When BiSeCl in Pnma is calculated with r²SCAN+rVV10, the net spin moment is 0.00 μB/atom.
We ran r2SCAN on orthorhombic KTa₄O₈F₅ in C222₁ and found that its net spin moment is 0.00 μB/atom.